Al8SbAs7 in F-43m, O on Sb's site, an ordered alloy by DD-RSH-CAM → d_min(O–Al), q = +1 1.91 Å, O dopant offset from the lattice site at q = +1 0.56 Å, d_min(O–Al), q = 0 1.89 Å, O dopant offset from the lattice site at q = 0 0.68 Å, d_min(O–Al), q = -1 1.83 Å, O dopant offset from the lattice site at q = -1 0.85 Å